Calculated properties

1. rhombohedral SrBaO2 (No. 166), lithium-on-strontium substitution (LiSr): HSE06 ε(−1/+1) − E_v 0.77 eV, E_c − ε(−1/+1) 3.23 eV
2. triclinic SrCuO4 (011) surface (No. 2), terminated by O over SrO: r2SCAN filled surface-state level above E_v 0.10 eV, average surface stress (f_xx + f_yy)/2 (positive in tension) 0.0 N/m
3. orthorhombic PdNbSi (210) surface (No. 62), terminated by Si over Nb: r2SCAN average surface stress (f_xx + f_yy)/2 (positive in tension) 2.8 N/m
4. zinc-blende GaAs (F-43m), B on Ga's site next to a vacancy of As: r2SCAN (remark: the host may rearrange around B_Ga–v_As(-1); B_Ga–v_As can rearrange into a lower defect) ε(−1/+1) − E_v 0.72 eV
5. zinc blende SiGe, arsenic–oxygen complex (As(Si)–O(i)), ordered alloy phase: HSE06 (remark: As_Si–O_i(+1) can rearrange into a lower defect; shallow levels aren't counted) only thermodynamically stable charge state 1 e
6. BaSb2 (P21/m), neutral Ba vacancy, Ba-rich: r2SCAN+rVV10 formation energy before geometry optimization 3.83 eV
7. tetragonal Al4Ga2PtLa (001) surface (No. 123), terminated by half a layer of La over Ga: r2SCAN Δz of surface La (positive away from the slab center) -0.35 angstrom
8. CuGaSeS (I212121), Cu vacancy, in the growth that favours it most: r2SCAN with HSE06 band edges defect formation energy E^f for a mid-gap Fermi level -0.25 eV
9. triclinic SnSb2Se5 (No. 1): r2SCAN+rVV10 ΔH_f -0.24 eV per atom
10. baddeleyite-type niobium oxynitride (001) surface (No. 14), terminated by N over O: r2SCAN Δz of surface N (positive away from the slab center) -0.06 angstrom
11. orthorhombic Zn3Cu9Ca2 (No. 21), neutral vacancy on the zinc sublattice (VZn), 2d site (0, 0, 0.5), under Zn-rich conditions: r2SCAN formation energy before geometry optimization 1.81 eV, ΔM_tot 0.0 Bohr magnetons
12. hexagonal ZnBaSi (10-12) surface (No. 194), terminated by ZnSi over 2 Ba: r2SCAN average surface stress (f_xx + f_yy)/2 (positive in tension) 0.3 N/m